SiTe (Cmc21), -1% biaxial strain in the (010) plane / HSE06+D3(BJ) / calculated band gap Eg: 1.12 eV; vs measured: unstrained SiTe (amorphous): optical gap = 1.24 eV (mobility edge to mobility edge transition, pump-probe reflectivity)
Hf4ZrCu (P4/mmm) / rev-vdW-DF2 / calculated band gap Eg: 0.00 eV
barium sulfide (R3m) / vdW-DF3-opt2 / calculated band gap Eg: 2.17 eV; vs measured: BaS (phase not stated): band gap = 3.81 eV (2 K, indirect, X-Γ)
WPt3In2 (P4/mmm), at the lattice parameters of WNi3In2 / AM05 / calculated band gap Eg: 0.00 eV
Ca4Zn (I4/m) / r2SCAN / calculated band gap Eg: 0.00 eV
ScPtRh2 (P4/mmm), at 10 GPa / AM05 / calculated band gap Eg: 0.00 eV
Ga3PAsSb (Cm), at the lattice parameters of Al3PAsSb / GW (G0W0 from HSE06) / calculated band gap Eg: 1.43 eV
AgGa2AsS2 (I-4m2), at 1 GPa / HSE06 / calculated band gap Eg: 1.24 eV